DFT results

## adsorbed layer of NO on Si-terminated CoSi2(111), 1.12 nm² cell
rev-vdW-DF2 results
remark: the surface itself rearranges
surface work function at 9.9 adsorbates/nm²: 6.01 eV
Δq_Bader per adsorbate (mean, negative for electron gain) at 9.9 nm⁻²: -1.75 e
surface work function at 10.8 adsorbates/nm²: 6.06 eV
Δq_Bader per adsorbate (mean, negative for electron gain) at 10.8 nm⁻²: -1.93 e
surface work function at 11.7 adsorbates/nm²: 6.17 eV
Δq_Bader per adsorbate (mean, negative for electron gain) at 11.7 nm⁻²: -1.51 e

## clean monoclinic ZrO2(-111) surface, surface Zr atom (bonded to 6 O and H; 0.8 Å below the adsorbate-free surface's top heavy atom; one of 2 alike) beside reacted trisilylamine (split into SiH3 (on O) and H6NSi2 (on Zr)), coverage 0.75 per nm²
r²SCAN on r²SCAN+rVV10 geometries results
remark: other products may be lower
atoms-in-molecules (AIM) charge on Zr in the ground state: 2.62 e
q_Bader(Zr) with the core hole (hole charge included): 2.66 e
full span of initial-state Zr 3d5/2 XPS shifts within the set of like atoms (highest − lowest): 0.31 eV

## 4H-SiC(0001) with adsorbed H covering the rest of the surface, band of the Si-H stretch of SiH bonded to three C (one mode per cell) at the reacting site before the step Cl* + H* → HCl(g) (at two neighbouring top atoms (Si-Cl and Si-H)), 1.0 nm² cell
r²SCAN+rVV10 results
harmonic frequency ω: 2193 1/cm
ν_anh (Morse estimate): 2116 1/cm
harmonic frequency with H replaced by D: 1577 1/cm

## amorphous HfO2 with 6.7 OH per nm², reaction O-H* + SiMe2(NMe2)2 → O-SiMe2(NMe2)* + HNMe2 (SiMe2(NMe2)2 = bis(dimethylamino)dimethylsilane), 1.19 nm² cell
optB88-vdW//r²SCAN+rVV10 results
remark: not checked against measurements; one patch of a glass that a learned potential made
energy change of reaction from isolated reactants to adsorbed products: -1.49 eV

## dissociative ionization of gaseous HfCl(NH3) to HfCl⁺ + NH3 + 2e⁻ by electron impact
CCSD(T)//ωB97X-D3(BJ) results
remark: not checked against measurements
minimum energy thermochemically required for the reaction at 0 K: 8.12 eV

## hydrogen interstitial defect in a-In-Ga-O, In/Ga = 1/1, charge +1, as a hydroxyl whose O is bonded to Ga at 1.87 Å, In at 2.16 Å, with the next O 1.6 Å from H
r2SCAN results
remark: a learned potential made the glass; this method's wavenumbers just missed their lab check
O-H stretching frequency in the harmonic approximation: 3074 1/cm
O–H bond distance: 0.996 Å
Bader charge of H: 0.62 e

## first transition state in the aqueous cleavage of the Si-O bond of Si(NH2)3-OSiH3 (a cluster model of silicon oxynitride) by HF2⁻, 3 further explicit waters, etchant at 1 mol/L, associative path; at this point: Si-F forms
B3LYP-D4/C-PCM results
Si–O distance to the leaving group: 1.652 Å
unsigned wavenumber of the imaginary mode: 106 1/cm
Si···F distance for the bond being formed: 2.491 Å
∠(forming bond, bond to LG): 171 deg

## gas-phase reaction Ti(O)H⁻ → TiH + O⁻
ωB97M-V//ωB97X-D3(BJ) results
remark: not checked against measurements; unsure, as CCSD(T) disagrees
reaction energy for dissociation at 0 K: 6.48 eV

## β-gallium sesquioxide (space group C2/m), H interstitial defect next to Si on the Ga site (H(i)–Si(Ga)), charge 0, on the Ga site with 4 O at 1.84 to 1.87 Å
r2SCAN results
remark: such values missed their lab check, which had only other elements
initial-state Ga 2p BE shift vs. pristine bulk (one atom, 4.2 Å from defect center): 0.18 eV

## InGaZnO4 in the amorphous phase, O atom (bonded to 2 Ga and 2 Zn; 3.11 Å from the defect) at an O vacancy holding two H (charge +2; as one H on metal and a hydroxyl; the missing O was bonded to 2 In, 1 Ga and 1 Zn; nearest metals Ga at 2.0 Å, In at 2.2 Å, Zn at 2.5 Å, In at 2.5 Å and Zn at 3.2 Å)
LAK on r²SCAN geometries results
remark: such values missed their lab check; a learned potential made the glass
¹⁷O QCC (C_Q): -2.03 MHz

## anatase TiO2 (space group I41/amd), Ge on Ti's site, in its lowest form at each charge
DD-r²SCAN results
remark: the supercell may bias an open shell's anisotropy; not checked against measurements
min eig(P_ij), elastic dipole tensor, q = +1, E_F − E_VBM = 0 (positive for expansion): -3.8 eV
elastic dipole P_mid (intermediate eigenvalue, positive for outward expansion of the crystal), charge +1, E_F = VBM: -0.9 eV
maximum eigenvalue of the elastic dipole tensor P_ij for q = +1 and E_F = E_VBM (positive = expansive): 0.1 eV

## RhSi (space group Pnma), Cu on Si's site
PBEsol + defect scattering theory results
remark: not checked against measurements; only the initial slope, as a whole at.% may add far less
Tr(Δρ_0)/(3c) (c → 0): 171 μΩ cm per at.%

## a Si vacancy near the interface of Si4O5N2 on Si(001), 1.8 Å into the Si from interface 2, at a site bonded to 4 Si, Fermi level at the VBM of Si, against Si
r2SCAN results
remark: one site in one model; includes a wider rearrangement of the stack; not checked against measurements
ΔH_f (q = 0): 3.24 eV

## clean Si(100)-p(2×2) with buckled dimers, Cl atom (bonded to Ta; Cl-Ta 2.30 Å) of intact adsorbed TaCl5, coverage 0.85 per nm²
r²SCAN+rVV10 results
remark: partly dissociated, with a bond stretched by over 18%; at best metastable, as a reacted form is lower
height relative to the topmost heavy atom of the surface before adsorption: 4.2 Å

## (0001)-cut slab of B4 (wurtzite, P63mc) AlN with 4 cationic layers and vacuum on both sides, 2×2 cell, with 3 × (F⁻ added on the positive face and H⁺ added on the negative face) per 33 Å² cell
r²SCAN+rVV10 results
remark: not checked against measurements; rough, as the bare film leaves this phase
ΔE per surface charge pair added by HF uptake, vs. the bare slab (negative if favorable): -3.408 eV

## loss of one I atom from adsorbed SiBrI2 to the surface, forming SiBrI* and I*, on Si-terminated NbSi2(10-12)
harmonic transition-state theory on rev-vdW-DF2 results
remark: this method missed its lab check on barriers
log10 of the rate constant of the forward reaction in s⁻¹ at 200 °C: 11.7
log10 of the rate constant of the forward reaction in s⁻¹ at 300 °C: 11.8
log10 of the rate constant of the forward reaction in s⁻¹ at 400 °C: 11.9
log₁₀(k_−1/s⁻¹), reverse step, per site with θ = 1 for each reacting adsorbate, T = 300 °C: 7.2